First-principles data

* reaction Co(CO)3(NO)* → Co(CO)3* + NO* on Co/Si-terminated CoSi(100) precovered with 6.8 Cl per nm², 1.17 nm² cell: RPBE//rev-vdW-DF2 (remark: the surface itself rearranges; the layer rearranges into a higher form than its reference, and a lower one may exist) energy of the transition state relative to the gas-phase reactant 2.56 eV
* amorphous SiO2 with 4.1 OH per nm², reaction O-[C5H13O2Si]* + RuCp2 → O-Ru(C5H5)* + [C5H13O2Si]C5H5 (RuCp2 = bis(cyclopentadienyl)ruthenium) at a full inhibitor layer of trimethoxy(propyl)silane (bound by Si(nPr)(OMe)3 + H* → SiC5H13O2* + CH4O; 2.8 per nm²), 1.45 nm² cell: ωB97M-V//r2SCAN+rVV10 (remark: not checked against measurements; from a constrained structure, not a true saddle; one patch of a glass that a learned potential made; the slab has a lower form) transition-state energy (relative to the separated reactants) 4.75 eV, activation barrier (from the adsorbed state) 5.32 eV
* amorphous In-Ga-Zn oxide (In:Ga:Zn = 1:2:1), H atom (neighbours Ga at 1.60 Å (which has 4 O); nearest O at 2.57 and 2.58 Å) at interstitial H (charge -1; as H on metal; nearest metals Ga at 1.6 Å, Ga at 2.4 Å, Ga at 2.7 Å, Ga at 2.8 Å and Zn at 3.4 Å): LAK on r2SCAN geometries (remark: such values missed their lab check, which had only other elements; a learned potential made the glass; usually not the lowest form at this charge) quadrupole coupling C_Q of ²H 0.067 MHz, field-gradient asymmetry η 0.11
* W native oxide, modeled as a-WO3 with 4.1 OH/nm², reaction O-H* + Ru(acac)2(CO)2 → O-Ru(acac)(CO)2* + Hacac (Ru(acac)2(CO)2 = bis(acetylacetonato)dicarbonylruthenium), 1.46 nm² cell, gas at 10 Pa: transition-state theory on ωB97M-V//r2SCAN+rVV10 (remark: r2SCAN+rVV10 missed its lab check on sticking probabilities; a higher saddle may lie on the way; one patch of a glass that a learned potential made; the saddle covers only part of the step) log10 of the reverse rate constant in s⁻¹ (250 °C) 7.7
* clean (110) facet of W, reaction [C5H7N2]* + Mo(CO)6 → [C5H7N2]Mo(CO)5* + CO at a full inhibitor layer of 1,3-dimethylimidazol-2-ylidene (bound by IMe → C5H7N2* + ½ H2; 3.4 per nm²), 1.48 nm² cell: optB88-vdW//r2SCAN+rVV10 (remark: not checked against measurements; from a constrained structure, not a true saddle) transition-state energy (relative to the separated reactants) 3.01 eV, activation barrier (from the adsorbed state) 3.70 eV
* anatase TiO2 with 7 Ge for Ti in 8 formula units, one quasi-random cell, stress-free, space group P-42m: DD-PBE0 on r2SCAN+rVV10 geometries (remark: not checked against measurements) computed band gap 5.39 eV
* helium–lead neutral-atom pair in isolation, lowest electronic state found, spin-unrestricted: scalar-relativistic r2SCAN net number of unpaired spins (0.35 Å apart) 2, net number of unpaired spins (0.4 Å apart) 2, net number of unpaired spins (0.45 Å apart) 2, net number of unpaired spins (0.5 Å apart) 2, net number of unpaired spins (0.6 Å apart) 2, net number of unpaired spins (0.7 Å apart) 2
* amorphous InGaZnO4 of low density (5.53 g/cm³), Ga atom (bonded to 4 O; 3.68 Å from the defect) at interstitial H (charge -1; as H on metal; nearest metals In at 1.8 Å, In at 2.0 Å, In at 3.3 Å, Zn at 3.4 Å and Ga at 3.4 Å): LAK on r2SCAN geometries (remark: such values missed their lab check; a learned potential made the glass; usually not the lowest form at this charge) quadrupole coupling C_Q of ⁷¹Ga 12.3 MHz
* bare amorphous Al2O3, reaction SiMe3(NMe2) → SiMe3* + NMe2* (SiMe3(NMe2) = (dimethylamino)trimethylsilane), 1.11 nm² cell: ωB97M-V//r2SCAN+rVV10 (remark: not checked against measurements; one patch of a glass that a learned potential made) reaction energy (from the separated reactants to the adsorbed products) -2.23 eV
* argon–niobium neutral-atom pair in isolation, lowest electronic state found, relative to the separate atoms: scalar-relativistic r2SCAN (remark: not checked against measurements) interaction energy (2 Å apart) 2.257 eV, interaction energy (2.2 Å apart) 0.807 eV, interaction energy (2.4 Å apart) 0.226 eV, interaction energy (2.6 Å apart) 0.022 eV, interaction energy (2.8 Å apart) -0.035 eV
* cubic diamond (C), O_C, charge +1, 1 unpaired electron, no free-carrier scattering, 1e20 defects/cm³: r2SCAN + T-matrix and Boltzmann transport (remark: this method missed its lab check on dopants that give free carriers; leaves out scattering by the defect's spin or reorientation) lattice thermal conductivity at 300 K (free paths limited by boundaries to 20 nm) 63.7 W/(m K), lattice thermal conductivity at 300 K (free paths limited by boundaries to 100 nm) 176 W/(m K), lattice thermal conductivity at 300 K (free paths limited by boundaries to 1000 nm) 403 W/(m K)
* a-In-Zn-O (cation ratio In:Zn = 1:2), Zn atom (neighbours O at 2.00, 2.02, 2.16, 2.25 and 2.25 Å; H at 1.77 Å; nearest metal Zn at 2.88 Å; 1.77 Å from the defect) at an O vacancy holding two H (charge +1; as two H on metals; the missing O was bonded to 2 In and 2 Zn; nearest metals Zn at 1.9 Å, In at 2.1 Å, In at 2.3 Å, Zn at 3.0 Å and Zn at 3.4 Å): LAK on r2SCAN geometries (remark: a learned potential made the glass; this form is never the stable one in HSE06) net s spin on the atom (in its PAW sphere) -0.005 electrons, net p spin on the atom (in its PAW sphere) 0.002 electrons, net d spin on the atom (in its PAW sphere) 0.064 electrons
* tetragonal KNb4O6 in P4/mmm, #123, r2SCAN structure: LAK mean Fermi velocity 4.93 ×10⁵ m/s
* hydroxylated monoclinic HfO2 (-111) facet with 2.3 terminal OH and 2.3 μ-OH groups per nm², surface Hf atom (bonded to 6 O, and to O of the adsorbate; 1.6 Å below the adsorbate-free surface's top heavy atom) beside the adsorbed product of the step O-SiMe2(NMe2)* + H2O → O-SiMe2(OH)* + HNMe2 (earlier: SiMe2(NMe2)2 binds at O-H and loses NMe2 as HNMe2), coverage 0.76 per nm²: r2SCAN+rVV10 (remark: the product may have lower forms) shortest bond length Hf-O 2.05 Å, longest bond length Hf-O 2.28 Å, bond length Hf-O (to the adsorbate) 2.26 Å
* wurtzite GaN, Ge_N, net spin 1 μB at charge 0 and 0 μB at charge -1: HISS (remark: such values missed their lab check) vertical emission energy if radiative (electron capture at charge 0) 1.25 eV, vertical photoionization energy (electron release from charge -1) 2.46 eV, vertical emission energy if radiative (hole capture at charge -1) 1.60 eV, vertical photoionization energy (hole release from charge 0) 2.81 eV
* the gas-phase dissociative electron attachment e⁻ + GeH3Ph → GeH3 + Ph⁻: B2GP-PLYP-D3(BJ)//ωB97X-D3(BJ) (remark: not checked against measurements) thermochemical threshold energy at 0 K 2.75 eV
* RuO(EtCp) adsorbed on Ru(0001): optB88-vdW//rev-vdW-DF2 (remark: the same calculation in rev-vdW-DF2 missed its lab check) formation energy (against Ru(s), CH4(g), H2O(g) and H2(g)) 5.70 eV
* breakdown of Ni(C2H5)Cl already adsorbed on Al/Ni-terminated NiAl(110) into NiCl* and C2H5*: harmonic transition-state theory on optB88-vdW//rev-vdW-DF2 (remark: the same calculation in rev-vdW-DF2 missed its lab check on barriers) log10 of the forward rate constant in s⁻¹ (200 °C) 6.0, log10 of the forward rate constant in s⁻¹ (300 °C) 7.0, log10 of the forward rate constant in s⁻¹ (400 °C) 7.8, log10 of the backward rate constant in s⁻¹ (300 °C, per site at unit coverages) 10.4
* *Hf(NH) → *Hf + *NH on HfN(100), Hf/N-terminated: r2SCAN+rVV10//rev-vdW-DF2 (remark: the same calculation in rev-vdW-DF2 missed its lab check; the program warned about an electronic state) activation barrier from the adsorbed reactant 2.21 eV
* titanium at the Σ9 (221)[1-10] symmetric tilt grain boundary in bcc molybdenum, one solute atom per 0.89 nm²: DFT-PBEsol (remark: the same calculation in r2SCAN missed its lab check) segregation energy from a substitutional site in bulk Mo (negative if bound) (most stable site) -0.21 eV
* dissociation of Mo(NH)(OH)Cl* into Mo(NH)Cl* and OH* on Mo/N-terminated β-Mo2N(001): harmonic transition-state theory on optB88-vdW//rev-vdW-DF2 (remark: the same calculation in rev-vdW-DF2 missed its lab check on barriers) log10 of the forward rate constant in s⁻¹ (200 °C) 6.5, log10 of the forward rate constant in s⁻¹ (300 °C) 7.6, log10 of the forward rate constant in s⁻¹ (400 °C) 8.4, log10 of the backward rate constant in s⁻¹ (300 °C, per site at unit coverages) 9.6
* 4H-SiC in P63mc, interstitial Al, 4H polytype, charge +3, no free-carrier scattering, 1e20 defects/cm³: PBEsol (partly with r2SCAN force constants) + T-matrix and Boltzmann transport (remark: the same calculation in r2SCAN missed its lab check on dopants that give free carriers; the defect's scattering is probably a little low) lattice thermal conductivity at 300 K (perpendicular to c) 261 W/(m K), lattice thermal conductivity at 300 K (along c) 235 W/(m K)
* the reaction TiF4* + SiH3* → TiF3* + SiH3F* on Si-terminated C49-TiSi2(021) (axes a < c < b): harmonic transition-state theory on RPBE//rev-vdW-DF2 (remark: only an estimate, as no saddle converged; further bonds break past the saddle) log10 of the forward rate constant in s⁻¹ (200 °C, per site at unit coverages) 2.2, log10 of the forward rate constant in s⁻¹ (300 °C, per site at unit coverages) 3.8, log10 of the forward rate constant in s⁻¹ (400 °C, per site at unit coverages) 4.9
* Ta-site Na in amorphous Ta50Si20N30, mean over sites: RPBE on r2SCAN geometries (remark: not checked against measurements; a learned potential made the glass; some hops differ from the host atom's; sites were chosen for an easy hop of the host's atom) binding energy to a neighbouring Ta vacancy (positive if they attract) 0.53 eV